Calculated properties

Calculations on a pair made of F incorporated on the O sublattice and Ba incorporated on the Hf sublattice (FO–BaHf) in monoclinic HfO2 (charge 0, spin 1/2, on the O site with 3 Hf at a mean 2.08 Å, about C1 symmetry, nucleus: Hf with 7 O at 2.00 to 2.76 Å, 2.76 Å from the atom with the most spin) with PBEsol on HSE06 geometries (remark: this charge is never the stable one) yield a net unpaired spin inside the atomic Voronoi polyhedron of -0.006 electrons. With r2SCAN on HSE06 geometries, we obtain for a pair made of Ti incorporated on the Si sublattice and a Si-on-C antisite defect (TiSi–SiC) in 4H-SiC (4H polytype, charge +3, spin 1/2, on the quasi-cubic site of C and the quasi-cubic site of Si, about Cs symmetry, nucleus: Ti with 2 Si at 2.25 to 2.29 Å and 4 C at 2.33 to 2.63 Å, part of the defect and with the most spin) (remark: the ground state is unsure) a net unpaired spin inside the atomic Voronoi polyhedron of 0.577 electrons.